LAK on r2SCAN geometries predicts that an O atom (bonded to 2 In and 1 Ga; 3.66 Å from the defect) at an O vacancy (charge 0; the missing O was bonded to 2 In and 1 Ga; nearest metals In at 1.7 Å, In at 1.8 Å, Ga at 2.4 Å, Ga at 3.5 Å and In at 3.7 Å) in a-InGaZnO$_{4}$ (cooling rate 270 K/ps) (remark: such values missed their lab check; a learned potential made the glass; includes a lasting rearrangement of the glass) has a ¹⁷O quadrupole coupling constant (C_Q) of 4.78 MHz.